Computed values

formula & system & method & remark & effective activation Gibbs energy at 25 °C (maximum rise above the lowest preceding minimum, reactants included) [kJ mol⁻¹] & log10 of the Eyring rate constant per bond (s⁻¹) at 25 °C and 1 M etchant \\
\hline
hydrolysis of the Ge-H bond of GeH$_{2}$(GeH$_{3}$)-H (a cluster model of germanium) by water assisted by H$_{3}$PO$_{4}$ in aqueous solution & adduct-free direct pathway, 1 M etchant, 3 added explicit waters & r2SCAN-D4/SMD//B3LYP-D4 & this method missed its lab check; ωB97M-V's barriers for Ge and SiGe are far above those from measured etch rates & 139.6 & -11.7 \\